We ran GFN1-xTB (tight binding) on Si5C7 (#8) and found that its V/N is 11.3 A^3/atom.
When CoPd (#166) is calculated with MACE-MPA-0 (machine-learned potential), the V/N is 13.5 A^3/atom.
When Ta2WPtSi3Ge (#6) is calculated with PET-OMat-S (machine-learned potential), the V/N is 15.5 A^3/atom.
We ran r2SCAN+rVV10 on Sc2TaNbN4O2 (Amm2) and found that its m_e* is 0.46 m₀.
We ran PBE+D3(BJ) on a sheet of BiAsSe2Te (R3m) (1 layer) (remark: doubtful) and found that its VBM depth below vacuum is 5.77 eV.
When a 2D sheet of rhombohedral Bi2Se3 (#166) (1 layer) is calculated with RPBE, the conduction band minimum below the vacuum level is 4.84 eV.
When Sb substituting for Te in In2Ga2Se3Te (P3m1) (1 in 4) is calculated with PBE+D3(BJ) (remark: doubtful: the moment doesn't fit the electron count, so bands are partly filled on this k-mesh), the net spin magnetisation per cell is 0.667 μB and the maximum local spin moment is 0.139 μB.
We ran r²SCAN on AuCuSn8 (#21) (remark: doubtful: it includes the strain energy of another functional's geometry) and found that its formation enthalpy is 0.09 eV per atom.
We ran r²SCAN on a neutral carbon antisite on the tungsten site (C_{W}) in WSiC2 (#160) (28-atom cell, from the pure elements) and found that its formation enthalpy is 2.05 eV.
We ran SCAN on a (110) slab of AlSb (4.4 Å film) and found that its conduction band minimum below the vacuum level is 3.78 eV. Experimentally, it has an electron affinity of 3.65 eV (single crystal, (110) face, photoelectric threshold minus gap).
When Ba3Zn3As2TeO14 (#150) is calculated with MACE-MPA-0 (machine-learned potential), the formation enthalpy is -2.02 eV per atom.
We ran GGA-PBE on Sn substituting for Hf (4-fold site) in Hf4CN2 (I-4m2) (1 in 20) and found that its substitution energy E_sub is 3.66 eV.
We ran GGA-PBE on Na2AgSn (#194) and found that its average DOS within approximately ±0.2 eV of the Fermi level is 0.556 states/eV per atom.
We ran GGA-PBE on a 2D sheet of ZrTiSe4 and found that its average DOS within approximately ±0.4 eV of the Fermi level is 0.191 states/eV per atom.
When a neutral tantalum monovacancy (V_{Ta}) in a sheet of TaWSe4 (36-atom cell) is calculated with r²SCAN (remark: doubtful), the average DOS within approximately ±0.4 eV of the Fermi level is 0.428 states/eV per atom.
When Ga2Al3P2As3 (Imm2) is calculated with PBE+D3(BJ) (remark: doubtful), the m_e* is 0.38 m₀.